ferroelectric orthorhombic HfO2, substitutional Ti on the Hf site, charge -1, spin 1/2, about C1 symmetry, nucleus: Hf with 7 O at 2.05 to 2.27 Å, 3.54 Å from the atom with the most spin; DFT-HSE06 (remark: the electron may be partly the host's own); N↑ − N↓ in the atom's Voronoi cell 0.000 electrons
4H-SiC [P63mc], Ag on Si's site, 4H polytype, charge +1, spin 1, on the hexagonal site of Si, about C1 symmetry, nucleus: Si with 4 C at 1.85 to 1.88 Å, 1.85 Å from the atom with the most spin; DD-PBE0 on HSE06 geometries; N↑ − N↓ in the atom's Voronoi cell 0.009 electrons
α-Al2O3 [R-3c], C on O's site next to Zn on Al's site, charge 0, spin 1/2, about C1 symmetry, nucleus: Al with 6 O at 1.83 to 1.98 Å, 2.89 Å from the atom with the most spin; r²SCAN on HSE06 geometries (remark: this charge is never the stable one); N↑ − N↓ in the atom's Voronoi cell 0.006 electrons
HfSiO4 [No. 141], pair made of substitutional N on the O site and substitutional Y on the Hf site, charge 0, spin 1, about Cs symmetry, nucleus: Si with 3 O at 1.58 to 1.60 Å and 1 N at 1.77 Å, 1.77 Å from the atom with the most spin; PBEsol on HSE06 geometries; N↑ − N↓ in the atom's Voronoi cell 0.002 electrons
Ge, substitutional Au atom, at the measured lattice, charge 0, spin 1/2, about Cs symmetry, nucleus: Ge with 4 Ge at 2.45 to 2.49 Å, 4.55 Å from the atom with the most spin, mean of 2 alike; DD-PBE0 on HSE06 geometries (remark: sensitive to the k-mesh); N↑ − N↓ in the atom's Voronoi cell 0.015 electrons
MgO, pair made of substitutional B on the Mg site and substitutional Ti on the Mg site, charge +1, spin 1, about C1 symmetry, nucleus: Ti with 6 O at 2.08 to 2.25 Å, part of the defect and with the most spin; DFT-HSE06; N↑ − N↓ in the atom's Voronoi cell 1.658 electrons; integrated s spin density inside the atomic PAW sphere 0.010 electrons; site-projected net spin of p character (PAW sphere) 0.012 electrons; atomic d spin population ρd (PAW sphere) 1.555 electrons
Si2N2O [No. 36], pair made of substitutional Al on the Si site and substitutional Al on the Si site, charge -1, spin 1/2, about C1 symmetry, nucleus: Si with 1 O at 1.62 Å and 3 N at 1.71 to 1.73 Å, 1.73 Å from the atom with the most spin; PBEsol on HSE06 geometries; N↑ − N↓ in the atom's Voronoi cell 0.005 electrons
rutile (TiO2), substitutional Ru on the Ti site, charge -1, spin 1/2, about D2h symmetry, nucleus: Ru with 6 O at 2.00 to 2.05 Å, part of the defect and with the most spin; r²SCAN on HSE06 geometries; N↑ − N↓ in the atom's Voronoi cell 0.804 electrons
tetragonal SrTiO3, substitutional Ir on the Ti site, charge 0, spin 1/2, about C1 symmetry, nucleus: Sr with 12 O at 2.65 to 2.87 Å, 3.38 Å from the atom with the most spin; DFT-HSE06 (remark: some of the distortion may be the host's own); N↑ − N↓ in the atom's Voronoi cell 0.000 electrons
monoclinic ZrO2 [No. 14], pair made of substitutional Nb on the Zr site and substitutional Sc on the Zr site, charge -1, spin 1/2, about C1 symmetry, nucleus: Zr with 7 O at 2.04 to 2.29 Å, 3.41 Å from the atom with the most spin; DFT-HSE06; N↑ − N↓ in the atom's Voronoi cell 0.009 electrons; integrated s spin density inside the atomic PAW sphere 0.003 electrons; atomic d spin population ρd (PAW sphere) 0.006 electrons
Si, pair made of a substitutional Au atom and Na in an interstitial position, charge -1, spin 1/2, about C1 symmetry, nucleus: Si with 3 Si at 2.32 to 2.40 Å, 1 Au at 2.46 Å and 1 Na at 2.76 Å, 3.85 Å from the atom with the most spin; DFT-HSE06; N↑ − N↓ in the atom's Voronoi cell 0.071 electrons; integrated s spin density inside the atomic PAW sphere 0.004 electrons; site-projected net spin of p character (PAW sphere) 0.024 electrons; atomic d spin population ρd (PAW sphere) 0.002 electrons
rutile SnO2 [No. 136], pair made of substitutional F on the O site and substitutional In on the Sn site, charge +1, spin 1/2, about Cs symmetry, nucleus: Sn with 6 O at 2.01 to 2.18 Å, 2.18 Å from the atom with the most spin; DD-PBE0 on HSE06 geometries; N↑ − N↓ in the atom's Voronoi cell -0.006 electrons
GaP, substitutional Nb on the Ga site, charge +1, spin 1/2, about D2d symmetry, nucleus: Ga with 4 P at 2.36 Å, 7.72 Å from the atom with the most spin, mean of 8 alike; DFT-HSE06; N↑ − N↓ in the atom's Voronoi cell 0.001 electrons
alpha-quartz SiO2 [No. 154], pair made of substitutional Ga on the Si site and substitutional Mg on the Si site, charge 0, spin 1/2, about C1 symmetry, nucleus: Si with 4 O at 1.56 to 1.66 Å, 4.26 Å from the atom with the most spin; PBEsol on HSE06 geometries; N↑ − N↓ in the atom's Voronoi cell 0.000 electrons
HfZrO4 [No. 7], pair made of substitutional La on the Zr site and substitutional W on the Hf site, polar orthorhombic phase, Hf and Zr in alternate (001) planes, charge 0, spin 1/2, about C1 symmetry, nucleus: Zr with 7 O at 2.03 to 2.26 Å, 3.46 Å from the atom with the most spin; PBEsol on HSE06 geometries; N↑ − N↓ in the atom's Voronoi cell 0.007 electrons
A-type La2O3, pair made of substitutional Hf on the La site and an O interstitial, charge 0, spin 1/2, about Cs symmetry, nucleus: Hf with 5 O at 2.00 to 2.11 Å, part of the defect, 3.32 Å from the atom with the most spin; DFT-HSE06 (remark: this charge is never the stable one); N↑ − N↓ in the atom's Voronoi cell 0.000 electrons; atomic d spin population ρd (PAW sphere) -0.002 electrons
beta-Ga2O3, substitutional Se on the O site, charge +3, spin 1/2, on the O site with 3 Ga at a mean 1.91 Å, about C1 symmetry, nucleus: Ga with 4 O at 1.81 to 1.89 Å, 3.1 Å from the atom with the most spin; DD-PBE0 on HSE06 geometries (remark: this charge is never the stable one); N↑ − N↓ in the atom's Voronoi cell -0.002 electrons
diamond (C), Al-vacancy complex, charge -2, spin 1/2, about C2h symmetry, nucleus: C with 4 C at 1.53 to 1.55 Å, 2.44 Å from the atom with the most spin, mean of 4 alike; r²SCAN on HSE06 geometries; N↑ − N↓ in the atom's Voronoi cell 0.014 electrons
GaN, pair made of substitutional Li on the Ga site and substitutional S on the N site, charge +1, spin 1, about Cs symmetry, nucleus: Ga with 4 N at 1.94 to 1.95 Å, 3.53 Å from the atom with the most spin, mean of 2 alike; PBEsol on HSE06 geometries; N↑ − N↓ in the atom's Voronoi cell -0.001 electrons
zinc-blende SiGe, substitutional Zn on the Si site, an ordered alloy, charge -1, spin 1/2, about Cs symmetry, nucleus: Ge with 4 Si at 2.40 to 2.41 Å, 3.89 Å from the atom with the most spin; PBEsol on HSE06 geometries (remark: probably depends on the cell's size); N↑ − N↓ in the atom's Voronoi cell 0.022 electrons
β-Si3N4, pair made of Si on the N site and substitutional Ti on the Si site, charge 0, spin 1/2, on the N site with 3 Si at a mean 1.73 Å, about Cs symmetry, nucleus: Si with 4 N at 1.71 to 1.75 Å, 3.62 Å from the atom with the most spin, mean of 2 alike; PBEsol on HSE06 geometries; N↑ − N↓ in the atom's Voronoi cell 0.003 electrons
ZnO, substitutional Mo on the Zn site, charge +3, spin 1/2, about Cs symmetry, nucleus: Mo with 5 O at 1.79 to 2.16 Å, part of the defect and with the most spin; PBEsol on HSE06 geometries; N↑ − N↓ in the atom's Voronoi cell 0.730 electrons
zinc-blende GaAs [F-43m], Sn on As's site, charge 0, spin 1/2, about C1 symmetry, nucleus: As with 4 Ga at 2.45 to 2.48 Å, 3.98 Å from the atom with the most spin; r²SCAN on HSE06 geometries (remark: probably depends on the cell's size; sensitive to the k-mesh); N↑ − N↓ in the atom's Voronoi cell 0.049 electrons